Task: estimate the TASK result for O2 S1 Te1 Zr2 (space group Imma, orthorhombic).
Answer: calculated VBM–CBM gap 1.7 eV

Q: What does PBEsol give for the (0 1 0) facet of B2 Mo1 Ni1 (space group P2_1/m, monoclinic) (4.5-Å-thick slab)?
A: The calculated VBM–CBM gap is 0.0 eV.

Task: estimate the r2SCAN+rVV10 result for Ag8 Au1 Pt2 (space group C2/m, monoclinic).
Answer: calculated VBM–CBM gap 0.0 eV

Task: estimate the HSE06 result for Pd3Cu2Au3 (space group Amm2).
Answer: calculated VBM–CBM gap 0.0 eV

Q: What does BEEF-vdW give for V3RuTe6 (space group R-3) (remark: not the ground state)?
A: The calculated VBM–CBM gap is 0.0 eV.

Q: What does HISS give for Mn2 Si1 Ta1 (space group Fm-3m, cubic)?
A: The calculated VBM–CBM gap is 0.0 eV.

Q: What does SG4 give for the (100) surface of Au4Ag3Sn2 (space group C2/m) (8.7 Å film)?
A: The calculated VBM–CBM gap is 0.0 eV.

Q: What does HSEsol give for Ti4AlN2O (space group Amm2)?
A: The calculated VBM–CBM gap is 0.0 eV.

Q: What does LDA give for the (100) surface of HfIr8 (space group I4/mmm) (8.2 Å film)?
A: The calculated VBM–CBM gap is 0.0 eV.

Task: estimate the PBEsol+DMFT result for the (110) surface of Ti4CO (space group I41md) (4.9 Å film).
Answer: calculated VBM–CBM gap 0.0 eV

Task: estimate the HSEsol result for the (0 1 0) facet of Mn2 O8 W1 Zr1 (space group Cmmm, orthorhombic) (3.5-Å-thick slab) (remark: not the ground state).
Answer: calculated VBM–CBM gap 2.7 eV

Task: estimate the HSE06 result for Cd3 Mg1 S1 Te3 (space group R3m, rhombohedral).
Answer: calculated VBM–CBM gap 1.3 eV

Q: What does HSE06 give for the (0001) facet of hexagonal LaH3O3 (9.5-Å-thick slab)?
A: The calculated VBM–CBM gap is 5.4 eV.

Task: estimate the HSEsol result for the (0 1 0) facet of Cd4 Hg1 Se2 Te3 (space group R3m, rhombohedral) (4.5-Å-thick slab).
Answer: calculated VBM–CBM gap 2.5 eV

Task: estimate the BEEF-vdW result for the (010) surface of Li2NbO3 (space group C2/m) (8.8 Å film).
Answer: calculated VBM–CBM gap 1.3 eV

Q: What does HSE06 give for the (0 0 1) facet of Mo8 Ta1 W2 (space group C2/m, monoclinic) (17.8-Å-thick slab)?
A: The calculated VBM–CBM gap is 0.0 eV.

Q: What does r2SCAN give for Hf1 Se3 Sn1 (space group P2_1/m, monoclinic)?
A: The calculated VBM–CBM gap is 0.1 eV.

Task: estimate the HSE06 result for InGaO3 (space group P61).
Answer: calculated VBM–CBM gap 3.6 eV
As measured, InGaO3 (β-Ga2O3 type, C2/m) has a band gap of 3.3 eV (approximate).

Q: What does HSE06 give for the (10-10) surface of Sc2Ir3Ga (space group P-3m1) (11.5 Å film)?
A: The calculated VBM–CBM gap is 0.0 eV.

Task: estimate the SCAN+rVV10 result for the (001) surface of Hf4TaN4 (space group I4/m) (6.8 Å film).
Answer: calculated VBM–CBM gap 0.0 eV

Q: What does r2SCAN give for the (11-20) surface of BaIrNiZn (space group R3m) (8.5 Å film)?
A: The calculated VBM–CBM gap is 0.0 eV.

Task: estimate the PBEsol result for the (1 1 0) facet of Fe1 W3 (space group Fm-3m, cubic) (6.5-Å-thick slab).
Answer: calculated VBM–CBM gap 0.0 eV

Q: What does r2SCAN give for a (110) thin film of Al1 Au2 Ti1 (about 9 Å thick, with indium in place of the outermost aluminum)?
A: The calculated VBM–CBM gap is 0.0 eV.

Task: estimate the HISS result for a (001) film of Ag4Cu (about 11 Å thick ({103} on the underlying tetragonal axes), with Pd for the outermost Ag).
Answer: calculated VBM–CBM gap 0.0 eV